r²SCAN+rVV10 run on Mg₄HgI₈ (C2/m, no. 12) finished: field gradient Vzz (Hg) = -1.09 ×10²¹ V/m², field gradient's asymmetry (Hg) = 0.47, quadrupole coupling size (Hg) = 10.2 MHz, highest NQR line (Hg) = 5.28 MHz
r2SCAN run on SrCa₂Pd₇Pt₂ (R3̄m, no. 166) finished: field gradient Vzz (Pt) = -7.10 ×10²¹ V/m², field gradient's asymmetry (Pt) = 0.00
r2SCAN run on La5Ni2Sb (I4/mcm) finished: field gradient Vzz (Ni) = -2.13 ×10²¹ V/m², field gradient's asymmetry (Ni) = 0.36, quadrupole coupling size (Ni) = 8.34 MHz, highest NQR line (Ni) = 4.26 MHz, field gradient Vzz (Sb) = -2.11 ×10²¹ V/m², field gradient's asymmetry (Sb) = 0.00
r²SCAN+rVV10 run on C28H20Br2HgN8O2 (P-1) finished: field gradient Vzz (Hg) = -22.5 ×10²¹ V/m², field gradient's asymmetry (Hg) = 0.49, quadrupole coupling size (Hg) = 210 MHz, highest NQR line (Hg) = 109 MHz, field gradient's asymmetry (O) = 0.10
r2SCAN run on Mg₃Pt₂AuGa₃ (P6̄2m, no. 189) finished: field gradient Vzz (Pt) = 15.2 ×10²¹ V/m², field gradient's asymmetry (Pt) = 0.00
r2SCAN run on Y₄RhBi (P2₁/m, no. 11) finished: field gradient Vzz (Rh) = 15.7 ×10²¹ V/m², field gradient's asymmetry (Rh) = 0.98, field gradient Vzz (Bi) = -18.6 ×10²¹ V/m², field gradient's asymmetry (Bi) = 0.21, quadrupole coupling size (Bi) = 190 MHz, highest NQR line (Bi) = 31.5 MHz
r2SCAN run on LaIrGa₂ (P2₁/m, no. 11) finished: field gradient Vzz (Ir) = 21.9 ×10²¹ V/m², field gradient's asymmetry (Ir) = 0.60
r2SCAN run on Mg₃CoPd₁₂ (P4/mmm, no. 123) finished: field gradient Vzz (Co) = -1.87 ×10²¹ V/m², field gradient's asymmetry (Co) = 0.62, quadrupole coupling size (Co) = 19.0 MHz, highest NQR line (Co) = 3.91 MHz
r2SCAN run on Li₄OsO₅ (I4/m, no. 87) finished: field gradient Vzz (Os) = 13.7 ×10²¹ V/m², field gradient's asymmetry (Os) = 0.00
r2SCAN run on Sr₃Pt₂Sn₇ (Cmmm, no. 65) finished: field gradient Vzz (Pt) = -4.16 ×10²¹ V/m², field gradient's asymmetry (Pt) = 0.14
r²SCAN+rVV10 run on CsCdAuTe₂ (Cmme, no. 67) finished: field gradient Vzz (Au) = -45.9 ×10²¹ V/m², field gradient's asymmetry (Au) = 0.35, quadrupole coupling size (Au) = 607 MHz, highest NQR line (Au) = 309 MHz
r²SCAN+rVV10 run on KAuPSeS₂ (C2/m, no. 12) finished: field gradient Vzz (Au) = -50.4 ×10²¹ V/m², field gradient's asymmetry (Au) = 0.12
r2SCAN run on MgRh2IrB (P4/mmm) finished: field gradient Vzz (Ir) = -27.9 ×10²¹ V/m², field gradient's asymmetry (Ir) = 0.00, quadrupole coupling size (Ir) = 551 MHz, highest NQR line (Ir) = 275 MHz, field gradient Vzz (B) = -0.34 ×10²¹ V/m²
r2SCAN run on TiPt₇Si₂ (I4/mmm, no. 139) finished: field gradient Vzz (Si) = 0.33 ×10²¹ V/m²
r2SCAN run on Mg3RhAu2In3 (P-62m) finished: field gradient Vzz (Au) = 19.5 ×10²¹ V/m², field gradient's asymmetry (Au) = 0.00, quadrupole coupling size (Au) = 258 MHz, highest NQR line (Au) = 129 MHz
r2SCAN run on Y₂RhAuGa₄ (Amm2, no. 38) finished: field gradient Vzz (Au) = 13.6 ×10²¹ V/m², field gradient's asymmetry (Au) = 0.23, quadrupole coupling size (Au) = 179 MHz, highest NQR line (Au) = 90.5 MHz